Simulation summary

Within r²SCAN+rVV10, a Br atom (bonded to Al and 2 Ni of the surface) of reacted HBr (split into Br (on Al and Ni) and H (on Ni)) on pristine NiAl (110) facet (coverage 1.08 × 10¹⁴ cm⁻²) (remark: other products may be lower) is found to have a Br–Al bond length to the surface of 2.53 Å, a Br–Ni bond length to the surface of 2.55 Å and a height above the topmost non-hydrogen atom of the adsorbate-free surface of 1.9 Å.
A Br atom (bonded to Al of the surface) of reacted HBr (split into Br (on Al) and H (on O)) on bare α-Al₂O₃ (0001) substrate (coverage 0.73 × 10¹⁴ cm⁻²) was studied in r²SCAN+rVV10 (remark: other products may be lower), where its Br–Al bond length to the surface equals 2.28 Å and its height above the topmost non-hydrogen atom of the adsorbate-free surface equals 2.8 Å.